an isolated pair of neutral Ti and Ni atoms, lowest electronic state found, classical scattering by the repulsive part of the potential, by centre-of-mass energy by scalar-relativistic PBE0 (remark: not checked against measurements) → transport cross-section σ_tr at E = 100 eV 2.98 Å², transport cross-section σ_tr at E = 300 eV 1.84 Å², transport cross-section σ_tr at E = 1000 eV 1.01 Å², transport cross-section σ_tr at E = 3000 eV 0.519 Å²
an isolated pair of neutral Ir and Au atoms, lowest electronic state found, classical scattering by the repulsive part of the potential, by centre-of-mass energy by scalar-relativistic Hartree-Fock (remark: not checked against measurements) → transport cross-section σ_tr at E = 100 eV 5.74 Å², transport cross-section σ_tr at E = 300 eV 3.79 Å², transport cross-section σ_tr at E = 1000 eV 2.28 Å², transport cross-section σ_tr at E = 3000 eV 1.34 Å²
isolated neutral N–Cd diatomic system, energy: CM frame, scattering: classical, potential: repulsive part, state: lowest found by scalar-relativistic PBE0 (remark: not checked against measurements) → transport cross-section σ_tr at E = 100 eV 2.74 Å², transport cross-section σ_tr at E = 300 eV 1.59 Å², transport cross-section σ_tr at E = 1000 eV 0.798 Å², transport cross-section σ_tr at E = 3000 eV 0.357 Å²
isolated neutral Sb–Lu diatomic system, energy: CM frame, scattering: classical, potential: repulsive part, state: lowest found by scalar-relativistic ωB97M-V (remark: not checked against measurements) → transport cross-section σ_tr at E = 100 eV 5.61 Å², transport cross-section σ_tr at E = 300 eV 3.58 Å², transport cross-section σ_tr at E = 1000 eV 2.03 Å², transport cross-section σ_tr at E = 3000 eV 1.14 Å²
isolated neutral He–Hg diatomic system, energy: CM frame, scattering: classical, potential: repulsive part, state: lowest found by scalar-relativistic LDA (remark: not checked against measurements) → transport cross-section σ_tr at E = 100 eV 1.84 Å², transport cross-section σ_tr at E = 300 eV 0.957 Å², transport cross-section σ_tr at E = 1000 eV 0.415 Å², transport cross-section σ_tr at E = 3000 eV 0.166 Å²
isolated neutral Zn–Tl diatomic system, energy: CM frame, scattering: classical, potential: repulsive part, state: lowest found by scalar-relativistic r2SCAN (remark: not checked against measurements) → transport cross-section σ_tr at E = 100 eV 4.80 Å², transport cross-section σ_tr at E = 300 eV 3.10 Å², transport cross-section σ_tr at E = 1000 eV 1.74 Å², transport cross-section σ_tr at E = 3000 eV 0.966 Å²
isolated neutral Ca–Cu diatomic system, energy: CM frame, scattering: classical, potential: repulsive part, state: lowest found by scalar-relativistic r2SCAN (remark: not checked against measurements) → transport cross-section σ_tr at E = 100 eV 3.19 Å², transport cross-section σ_tr at E = 300 eV 1.90 Å², transport cross-section σ_tr at E = 1000 eV 1.01 Å², transport cross-section σ_tr at E = 3000 eV 0.506 Å²
an isolated pair of neutral Cr atoms, lowest electronic state found, classical scattering by the repulsive part of the potential, by centre-of-mass energy by scalar-relativistic PBE0 (remark: not checked against measurements) → transport cross-section σ_tr at E = 100 eV 2.73 Å², transport cross-section σ_tr at E = 300 eV 1.74 Å², transport cross-section σ_tr at E = 1000 eV 0.985 Å², transport cross-section σ_tr at E = 3000 eV 0.499 Å²